{"formula": "Ba2N", "sg": "R-3m", "xc": "PBE+D3(BJ)", "DOS within ~0.2 eV of EF [states/eV per atom]": 0.643, "average band velocity magnitude at EF [10⁵ m/s]": 2.777}
{"formula": "PdTa2S5Se", "case": "sheet, +1% uniaxial strain along a shortest lattice vector", "xc": "PBEsol", "DOS within ~0.2 eV of EF [states/eV per atom]": 0.154, "E_strained − E_unstrained [meV per atom]": 1.068, "2D uniaxial stress σ (positive in tension) [N/m]": 1.051}
{"formula": "ZnGeN2", "sg": "P-6m2", "case": "at the lattice parameters of ZnSiN2", "xc": "r²SCAN+D3(BJ)", "DOS within ~0.2 eV of EF [states/eV per atom]": 0.255, "average band velocity magnitude at EF [10⁵ m/s]": 4.552}
{"formula": "LaRu2Si2", "sg": "I4/mmm", "xc": "LDA", "DOS within ~0.2 eV of EF [states/eV per atom]": 0.427}
{"formula": "In3V2As3", "sg": "R32", "xc": "PBE", "DOS within ~0.2 eV of EF [states/eV per atom]": 0.482, "degree of spin polarisation around EF [%]": 23.57, "maximum local spin moment [μB]": 1.848}
{"formula": "HfSn3Se8", "case": "freestanding sheet, biaxial in-plane strain ε = -2%", "xc": "PBEsol", "remark": "doubtful", "DOS within ~0.2 eV of EF [states/eV per atom]": 0.106}
{"formula": "NbSnS2Se2", "sg": "P3m1", "case": "(0001)-plane biaxial strain: +1.6%", "xc": "LDA", "DOS within ~0.2 eV of EF [states/eV per atom]": 0.460}
{"formula": "AuO2", "sg": "Cmcm", "xc": "vdW-DF", "DOS within ~0.2 eV of EF [states/eV per atom]": 0.846}
{"formula": "ordered TiGa0.5Al0.5", "sg": "Pmmm", "case": "(001)-plane biaxial strain: -2%", "xc": "LAK", "DOS within ~0.2 eV of EF [states/eV per atom]": 0.682}
{"formula": "ordered Sn0.6Ge0.4", "sg": "P4/mbm", "case": "+1% axial strain in the [110] direction", "xc": "r2SCAN", "DOS within ~0.2 eV of EF [states/eV per atom]": 0.430, "E_strained − E_unstrained [meV per atom]": -0.109, "uniaxial stress σ (positive in tension) [GPa]": 0.198}
{"formula": "HfMoN2", "sg": "P-3m1", "xc": "r2SCAN", "remark": "doubtful", "DOS within ~0.2 eV of EF [states/eV per atom]": 0.276}
{"formula": "Cu2Sb", "sg": "P4/nmm", "case": "uniaxially strained by -1.5% along [110], zero transverse strain", "xc": "r2SCAN", "DOS within ~0.2 eV of EF [states/eV per atom]": 0.268, "E_strained − E_unstrained [meV per atom]": 1.582, "uniaxial stress σ (positive in tension) [GPa]": -2.197}
{"formula": "MoReS2Se2", "sg": "P-6m2", "xc": "PBE", "DOS within ~0.2 eV of EF [states/eV per atom]": 0.490, "degree of spin polarisation around EF [%]": 5.77, "maximum local spin moment [μB]": 0.288}
{"formula": "Sn2PbSi", "sg": "Pmm2", "xc": "PBE", "remark": "doubtful", "DOS within ~0.2 eV of EF [states/eV per atom]": 0.131}
{"formula": "ZnCuSi", "sg": "P-62m", "xc": "PBE", "DOS within ~0.2 eV of EF [states/eV per atom]": 0.396}
{"formula": "NbWS4", "sg": "P-6m2", "case": "(0001)-plane biaxial strain: +0.5%", "xc": "GFN1-xTB (tight binding)", "DOS within ~0.2 eV of EF [states/eV per atom]": 0.751, "E_strained − E_unstrained [meV per atom]": 0.601, "mean in-plane stress σ∥ (positive = tensile) [GPa]": 0.951}